DFT results

Task: estimate the DFT (PBEsol) result for the (1 0 0) surface of LaAgCuGe2 (space group #119) (4.3 Å thick).
Answer: work function 3.90 eV